1. Ca2Ni (space group C2/m, monoclinic): r²SCAN+rVV10 layer thickness between outermost nuclei 4.60 Å, layer spacing in the crystal 7.27 Å, shortest contact between layers 3.93 Å
2. Sr2GaO3Br (space group P4/nmm, tetragonal): r²SCAN+rVV10 layer thickness between outermost nuclei 12.81 Å, layer strain when freed -0.2 %, layer spacing in the crystal 15.37 Å, shortest contact between layers 3.82 Å
3. NiMnTeS (space group R3m, rhombohedral): r²SCAN+rVV10 layer thickness between outermost nuclei 3.27 Å, layer strain when freed 0.0 %, layer spacing in the crystal 6.31 Å, shortest contact between layers 3.78 Å
4. Li(NH3)I (space group Cmc2_1, orthorhombic): r²SCAN+rVV10 layer thickness between outermost nuclei 6.25 Å, layer spacing in the crystal 7.10 Å, shortest contact between layers 2.85 Å
5. NiCoMnTe3 (space group P2_1/m, monoclinic): r²SCAN+rVV10 layer thickness between outermost nuclei 3.76 Å, layer spacing in the crystal 6.66 Å, shortest contact between layers 3.76 Å
6. HgInSBr (space group P3m1, trigonal): r²SCAN+rVV10 layer thickness between outermost nuclei 5.49 Å, layer strain when freed -0.3 %, layer spacing in the crystal 8.53 Å, shortest contact between layers 3.78 Å
7. C3H2AgN3O2 (space group P2_1/c, monoclinic): r²SCAN+rVV10 layer thickness between outermost nuclei 10.28 Å, layer spacing in the crystal 11.66 Å, shortest contact between layers 2.00 Å
8. NaV3Br8 (space group R-3m, rhombohedral): r²SCAN+U+rVV10 layer thickness between outermost nuclei 2.96 Å, layer strain when freed 0.0 %, layer spacing in the crystal 6.14 Å, shortest contact between layers 3.83 Å
9. AlSb2Te2BrCl4 (space group C2/c, monoclinic): r²SCAN+rVV10 layer thickness between outermost nuclei 13.81 Å, layer spacing in the crystal 10.47 Å, shortest contact between layers 3.51 Å
10. Y2P (space group R-3m, rhombohedral): r²SCAN+rVV10 layer thickness between outermost nuclei 3.10 Å, layer strain when freed -0.9 %, layer spacing in the crystal 6.21 Å, shortest contact between layers 3.81 Å
11. Ce2AgBr8 (space group C2/m): r²SCAN+rVV10 layer thickness between outermost nuclei 4.07 Å, layer spacing in the crystal 6.14 Å, shortest contact between layers 3.66 Å
12. Ti3SbS8 (space group R-3m, rhombohedral): r²SCAN+rVV10 layer thickness between outermost nuclei 2.82 Å, layer strain when freed 0.0 %, layer spacing in the crystal 5.89 Å, shortest contact between layers 3.64 Å
13. MoO3 (space group Pc, monoclinic): r²SCAN+rVV10 layer thickness between outermost nuclei 6.55 Å, layer spacing in the crystal 7.78 Å, shortest contact between layers 2.78 Å
14. Pt3P2S8 (space group P-3m1, trigonal): r²SCAN+rVV10 layer thickness between outermost nuclei 8.67 Å, layer strain when freed 0.4 %, layer spacing in the crystal 7.35 Å, shortest contact between layers 3.61 Å
15. Zn2(TeO3)Br2 (space group Pccn, orthorhombic): r²SCAN+rVV10 layer thickness between outermost nuclei 6.49 Å, layer spacing in the crystal 7.99 Å, shortest contact between layers 3.32 Å
16. VBr3 (space group P-1, triclinic): r²SCAN+U+rVV10 layer thickness between outermost nuclei 2.95 Å, layer spacing in the crystal 6.15 Å, shortest contact between layers 3.81 Å